one CO2 molecule on free-standing monolayer h-BN with a ten-atom hole (two fused rings) whose 8 rim atoms each carry one H, the relaxed defect's two sides differ, and one is called the upper by rev-vdW-DF2 on r2SCAN+rVV10 geometries (remark: r2SCAN+rVV10 missed its lab check on the few such cases measured; partly strain, at r2SCAN+rVV10's lattice constant) → permeation TS energy (gas-phase reference) 0.032 eV, barrier to pass through the sheet from its physisorption well on the upper side 0.233 eV